Task: estimate the HSE06 result for AlAs3Ga2 in Cmc2_1 (uniaxially strained by -1% along [100]).
Answer: longest As–neighbour distance in the first coordination sphere 2.466 Å and avg. transverse strain ε_T 0.233 %

Task: estimate the HSE06+D3 result for CF3I in Cmc2_1 (+0.75% biaxial strain parallel to (010)).
Answer: longest C–neighbour distance in the first coordination sphere 1.335 Å and out-of-plane strain ε_⊥ for the (010) orientation -0.409 %

Task: estimate the LDA result for SnSrZn in P-6m2.
Answer: density of electronic states g(E) within roughly 0.2 eV on either side of the Fermi level 0.442 states/eV per atom

Task: estimate the vdW-DF3-opt1 result for Ga2STe in P-3m1 (P-3m1 ordered phase, 17% dissimilar pairs) (remark: doubtful: it includes the strain energy of another functional's geometry).
Answer: E − E(P-3m1 order, 0% unlike pairs) -0.137 meV per atom

Task: estimate the PET-OMAD-S (machine-learned potential) result for SrCaB4C4 in P4/mcc.
Answer: polycrystalline shear modulus in the Voigt-Reuss-Hill approximation 92.43 GPa, VRH-averaged elastic modulus E 225.9 GPa, maximum phonon frequency at Γ (simulation cell) 1286 cm⁻¹, energy relative to the ordered I422 structure -1.597 meV per atom, VRH Poisson's ratio 0.222 and longitudinal acoustic velocity (polycrystalline average) 8.849 km s⁻¹

Task: estimate the r2SCAN result for MnNi5 in Cmmm.
Answer: magnetization M 1.1 μB/atom

Q: What does MACE-MPA-0 (machine-learned potential) give for CrHfIr6 in P4/mmm?
A: The bulk elastic modulus is 306 GPa.

Task: estimate the HISS result for K3Na2AuO2Te in P-4m2.
Answer: calculated energy band gap 2.9 eV

Task: estimate the SevenNet-0 (machine-learned potential) result for AgAsSe in P21/m (remark: doubtful: it relaxed to a cell whose proportions differ from the given one's by over 8%).
Answer: wavenumber of the lowest-lying optical phonon at the Brillouin zone centre (negative if imaginary) 34.36 cm⁻¹

Task: estimate the PET-OMat-S (machine-learned potential) result for Ti2NbTe4 in C2/m (+2.25% biaxial strain in the (001) plane).
Answer: V/N 25 Å3/atom

Q: What does LDA give for Ge5Mg2O8Zn in P4mm (in the unit cell of Mg2Sn5ZnO8) (remark: doubtful: so small a gap may close between the k-points)?
A: The calculated energy band gap is 0.0 eV.

Task: estimate the r²SCAN+rVV10 result for PbH4 in C2/c (at 2 GPa).
Answer: V/N 12 Å3/atom